DFT results

| Formula | Space group | Theory | Energy of formation [eV/atom] |
|---|---|---|---|
| Ra2SbI | R-3m | r²SCAN+rVV10 | -1.56 |
| HfTaMo | Imma | r2SCAN meta-GGA | -0.12 |